Computed values

* Ti4Co in I4/m, (100) surface, 3.5 Å film: HISS theoretical band gap 0.0 eV
* Sc3Ir2In3 in P-62m, (10-10) surface, 19.2 Å film: LDA theoretical band gap 0.0 eV
* LaSr₂F₈(001) surface in Immm, No. 71, t_film = 6.1 Å: HSE theoretical band gap 0.0 eV
* Al₈Ru, thin (100)-oriented layer, t_film ≈ 13 Å, surface ∥ parent {110}_cubic, outermost Al → Co: r²SCAN theoretical band gap 0.0 eV
* Bi₂Ba₆K₃SbO₃ in C2/m, No. 12: r2SCANh theoretical band gap 0.9 eV
* Ag₃Au₂La₃(101̄0) surface in P6̄2m, No. 189, t_film = 6.4 Å: r2SCAN+SOC theoretical band gap 0.0 eV
* RuY₃Ba in Pmma, No. 51: PBEsol+DMFT theoretical band gap 0.0 eV
* Al₂InP₂Sb in I4̄m2, No. 119: GW (G0W0 from r2SCAN) theoretical band gap 1.6 eV